We ran r2SCAN+rVV10 with independent particles and r2SCAN+rVV10's gap, at long wavelengths on Cs2CdGe4 (space group Imm2) (gap: own, wavelength: 1550, thickness: 500) and found that its index of refraction n(λ → ∞) at the independent-particle level is 2.82 and its static birefringence Δn (IPA) is 0.678.